Calculated properties

Q: What does r2SCAN meta-GGA give for CsCu$_2$I$_3$ (Cmcm) (+2.25% biaxial strain in the (010) plane, other dimensions held)?
A: The harmonic average of the effective mass of holes over crystal directions is 1.763 m_e.

Q: What does PET-OMat-S (machine-learned potential) give for Si$_2$TiZr (Pmmn) (remark: without LO-TO splitting)?
A: The ω$_{max}$(Γ) is 389 1/cm.

Task: estimate the r2SCAN meta-GGA result for Cu$_2$GaInO$_4$ (C2/m) (-2% uniaxial strain along [001]).
Answer: lattice parameter a 11.65 Å, length of lattice vector b 3.149 Å, unit-cell edge length c 5.356 Å, calculated density 6.416 g/cm3, average distance from each atom to its closest neighbor 1.894 Å and minimum first-shell coordination distance d$_{min}$ of Ga 1.961 Å

Task: estimate the rVV10 result for GeS$_2$Sn (Pmn2$_1$) (at 4 GPa).
Answer: lattice parameter a 3.851 Å, length of lattice vector b 10.76 Å, unit-cell edge length c 4.218 Å, calculated density 4.856 g/cm3, average distance from each atom to its closest neighbor 2.562 Å and minimum first-shell coordination distance d$_{min}$ of S 2.454 Å

Task: estimate the r2SCAN meta-GGA result for an isolated sheet of HfSe$_2$Te$_2$Ti.
Answer: electron work function 5.05 eV

Task: estimate the SevenNet-l3i5 (machine-learned potential) result for Fe$_4$ScY (F-43m) (-0.5% biaxial strain in the (001) plane).
Answer: atomic volume 15.1 Å³/atom

Q: What does DFT (PBE) give for ZrTi5N6 (C2/m) (+1.2% uniaxial strain along [100])?
A: The lattice parameter a is 16.03 Å, the length of lattice vector b is 3.042 Å, the unit-cell edge length c is 5.282 Å, the calculated density is 5.677 g/cm3, the average distance from each atom to its closest neighbor is 2.124 Å and the minimum first-shell coordination distance d$_{min}$ of N is 2.097 Å.

Task: estimate the r²SCAN+rVV10 result for AgAu3O2 (R-3m).
Answer: bulk modulus B$_0$ 86 GPa